Simulation summary

Within harmonic transition-state theory on r2SCAN+rVV10//rev-vdW-DF2, the conversion of surface-bound Si₂H₆ to surface-bound SiH₃SiH₂ and one H adatom on Ru(0001) with acac preadsorbed at an areal density of 1.9 nm⁻² (1.59 nm² cell, acac: acetylacetonate) (remark: the same calculation in rev-vdW-DF2 missed its lab check on clean surfaces' barriers; an adsorbate has partly split; it may split as it lands) is found to have a log10 of the forward rate constant in s⁻¹ at 200 °C of 13.0, a log10 of the forward rate constant in s⁻¹ at 300 °C of 13.0 and a log10 of the forward rate constant in s⁻¹ at 400 °C of 13.1. the elementary step CCN* → CN* + C* on NiAl(110) with mixed Al/Ni termination was studied in harmonic transition-state theory on r2SCAN+rVV10//rev-vdW-DF2 (remark: the same calculation in rev-vdW-DF2 missed its lab check on barriers), where its log10 of the forward rate constant in s⁻¹ at 200 °C equals -0.2, its log10 of the forward rate constant in s⁻¹ at 300 °C equals 2.1, its log10 of the forward rate constant in s⁻¹ at 400 °C equals 3.8 and its log10 kb (s⁻¹ per site, unit coverages) at 300 °C equals -1.5. Within harmonic transition-state theory on RPBE//rev-vdW-DF2, the H-elimination step cyclo[CCH(O)CHCHCHCH]* → cyclo[CCH(O)CCHCHCH]* + H* on an Mo(111) slab is found to have a log10 of the forward rate constant in s⁻¹ at 200 °C of 5.9, a log10 of the forward rate constant in s⁻¹ at 300 °C of 7.3, a log10 of the forward rate constant in s⁻¹ at 400 °C of 8.2 and a log10 kb (s⁻¹ per site, unit coverages) at 300 °C of 4.2. Within harmonic transition-state theory on optB88-vdW//rev-vdW-DF2, the reaction Ir(EtCp)(cod)* → Ir(cyclo[C(CHCH3)CHCHCHCH])(cod)* + H* on Ir(111) precovered with 5.6 NH per nm² (1.61 nm² cell, cod: 1,5-cyclooctadiene) (remark: the same calculation in rev-vdW-DF2 missed its lab check on clean surfaces' barriers; the layer has a lower arrangement that the search missed; the layer rearranges into a lower form than its reference; the search may have missed a lower arrangement of the layer; may be too fast, as any rise to the separated fragments isn't counted) is found to have a log10 of the forward rate constant in s⁻¹ at 200 °C of -1.4, a log10 of the forward rate constant in s⁻¹ at 300 °C of 1.2, a log10 of the forward rate constant in s⁻¹ at 400 °C of 3.0 and a decadic logarithm of the reactive sticking coefficient at 300 °C in the absence of blocking by the layer of -5.8. the dissociation of CH₃O* into HCHO* and H* on Si-terminated hexagonal MoSi₂(101̄1) was studied in harmonic transition-state theory on RPBE//rev-vdW-DF2 (remark: the surface itself rearranges), where its log10 of the forward rate constant in s⁻¹ at 200 °C equals -3.2, its log10 of the forward rate constant in s⁻¹ at 300 °C equals -0.5, its log10 of the forward rate constant in s⁻¹ at 400 °C equals 1.5 and its log10 kb (s⁻¹ per site, unit coverages) at 300 °C equals -0.1. Within harmonic transition-state theory on optB88-vdW//rev-vdW-DF2, the loss of one N(CH₃)₂ ligand from Al(N(CH₃)₂)3F* to form Al(N(CH₃)₂)2F* + N(CH₃)₂* on the Al-terminated RuAl(100) facet (remark: the same calculation in rev-vdW-DF2 missed its lab check on barriers) is found to have a log10 of the forward rate constant in s⁻¹ at 200 °C of 7.6, a log10 of the forward rate constant in s⁻¹ at 300 °C of 8.5, a log10 of the forward rate constant in s⁻¹ at 400 °C of 9.2 and a log10 kb (s⁻¹ per site, unit coverages) at 300 °C of 5.1. Within harmonic transition-state theory on rev-vdW-DF2, the decomposition step of surface-bound cyclic C(CH)CCHCHCH to cyclic C(C)CCHCHCH plus adsorbed H on Al/Sc-terminated Al₃Sc(111) (remark: this method missed its lab check on barriers) is found to have a log10 of the forward rate constant in s⁻¹ at 200 °C of 0.7, a log10 of the forward rate constant in s⁻¹ at 300 °C of 3.0, a log10 of the forward rate constant in s⁻¹ at 400 °C of 4.5 and a log10 kb (s⁻¹ per site, unit coverages) at 300 °C of 6.9. the reaction Ti(CH3CH(CH2)CH3)Cl3* → Ti(CH3C(CH2)CH3)Cl3* + H* on Al-terminated γ-TiAl(110) was studied in harmonic transition-state theory on rev-vdW-DF2 (remark: this method missed its lab check on barriers; further bonds break past the saddle), where its log10 of the forward rate constant in s⁻¹ at 200 °C equals 6.4, its log10 of the forward rate constant in s⁻¹ at 300 °C equals 7.6, its log10 of the forward rate constant in s⁻¹ at 400 °C equals 8.4 and its log10 kb (s⁻¹ per site, unit coverages) at 300 °C equals 8.3. Rh(CH₂CHCH₂)₃* → Rh(CH₂CHCH₂)₂* + CH₂CHCH₂* on NH/Rh(111) (NH precoverage = 3.8 nm⁻²) (1.57 nm² of surface per periodic cell) was studied in harmonic transition-state theory on rev-vdW-DF2 (remark: this method missed its lab check on clean surfaces' barriers; only an estimate, as no saddle converged; may be too fast, as any rise to the separated fragments isn't counted), where its log10 of the forward rate constant in s⁻¹ at 200 °C equals 8.3, its log10 of the forward rate constant in s⁻¹ at 300 °C equals 9.1 and its log10 of the forward rate constant in s⁻¹ at 400 °C equals 9.7. Within harmonic transition-state theory on RPBE//rev-vdW-DF2, the reaction Ti(N(CH3)2)3(Cp)* → Ti(N(CH3)2)3* + (Cp)* on Al-terminated Al3Ti(110) (remark: the barrier may be too low, as DFT didn't follow the whole path; DFT didn't follow the whole path; the reactant is unbound in this method, so this means little) is found to have a log10 of the forward rate constant in s⁻¹ at 200 °C of 0.9, a log10 of the forward rate constant in s⁻¹ at 300 °C of 3.1 and a log10 of the forward rate constant in s⁻¹ at 400 °C of 4.6.